We ran r2SCAN+U on Sr<sub>2</sub>CrSbO<sub>6</sub> [C2/m, No. 12] and found that its Pugh's ratio B/G is 2.43, its longitudinal sound velocity is 6.62 km s⁻¹, its transverse elastic wave velocity v<sub>t</sub> is 3.41 km s⁻¹, its average elastic wave velocity v<sub>m</sub> is 3.82 km s⁻¹, its Debye characteristic temperature is 493 K and its amorphous limit of the lattice thermal conductivity is 1.4 W/mK. We ran r2SCAN on Sr<sub>2</sub>Pd<sub>2</sub>In<sub>3</sub> [C2/m, No. 12] (remark: metallic, and in good metals electrons carry most of the heat) and found that its Pugh's ratio B/G is 2.20, its longitudinal sound velocity is 3.59 km s⁻¹, its transverse elastic wave velocity v<sub>t</sub> is 1.91 km s⁻¹, its average elastic wave velocity v<sub>m</sub> is 2.14 km s⁻¹, its Debye characteristic temperature is 217 K and its amorphous limit of the lattice thermal conductivity is 0.48 W/mK. When NiCuZn<sub>4</sub> [C2/m, No. 12] is calculated with r2SCAN (remark: metallic, and in good metals electrons carry most of the heat), the Pugh's ratio B/G is 3.20, the longitudinal sound velocity is 4.65 km s⁻¹, the transverse elastic wave velocity v<sub>t</sub> is 2.19 km s⁻¹, the average elastic wave velocity v<sub>m</sub> is 2.46 km s⁻¹, the Debye characteristic temperature is 315 K and the amorphous limit of the lattice thermal conductivity is 0.93 W/mK. We ran r2SCAN on CaNi<sub>3</sub>Al<sub>2</sub> [P6/mmm, No. 191] (remark: metallic, and in good metals electrons carry most of the heat) and found that its Pugh's ratio B/G is 1.62, its longitudinal sound velocity is 6.48 km s⁻¹, its transverse elastic wave velocity v<sub>t</sub> is 3.77 km s⁻¹, its average elastic wave velocity v<sub>m</sub> is 4.19 km s⁻¹, its Debye characteristic temperature is 507 K and its amorphous limit of the lattice thermal conductivity is 1.3 W/mK. We ran r2SCAN on Mg<sub>4</sub>Ni [I4/m, No. 87] (remark: metallic, and in good metals electrons carry most of the heat) and found that its Pugh's ratio B/G is 1.60, its longitudinal sound velocity is 5.80 km s⁻¹, its transverse elastic wave velocity v<sub>t</sub> is 3.39 km s⁻¹, its average elastic wave velocity v<sub>m</sub> is 3.76 km s⁻¹, its Debye characteristic temperature is 422 K and its amorphous limit of the lattice thermal conductivity is 1.0 W/mK. We ran r2SCAN on Pd<sub>6</sub>GaSb<sub>2</sub> [P-62m, No. 189] (remark: metallic, and in good metals electrons carry most of the heat) and found that its Pugh's ratio B/G is 3.83, its longitudinal sound velocity is 4.29 km s⁻¹, its transverse elastic wave velocity v<sub>t</sub> is 1.89 km s⁻¹, its average elastic wave velocity v<sub>m</sub> is 2.13 km s⁻¹, its Debye characteristic temperature is 249 K and its amorphous limit of the lattice thermal conductivity is 0.69 W/mK. When La<sub>2</sub>GaAl<sub>3</sub> [Fmmm, No. 69] is calculated with r2SCAN (remark: metallic, and in good metals electrons carry most of the heat), the Pugh's ratio B/G is 1.28, the longitudinal sound velocity is 5.36 km s⁻¹, the transverse elastic wave velocity v<sub>t</sub> is 3.31 km s⁻¹, the average elastic wave velocity v<sub>m</sub> is 3.65 km s⁻¹, the Debye characteristic temperature is 371 K and the amorphous limit of the lattice thermal conductivity is 0.77 W/mK. We ran r2SCAN on LiB<sub>6</sub>O<sub>9</sub>F [Pna2<sub>1</sub>, No. 33] and found that its Pugh's ratio B/G is 1.58, its longitudinal sound velocity is 5.27 km s⁻¹, its transverse elastic wave velocity v<sub>t</sub> is 3.09 km s⁻¹, its average elastic wave velocity v<sub>m</sub> is 3.43 km s⁻¹, its Debye characteristic temperature is 468 K and its amorphous limit of the lattice thermal conductivity is 1.3 W/mK.